We ran GGA-PBEsol on Al₃Ga₂ScN₆ [#8] and found that its formation energy is -1.18 eV/atom.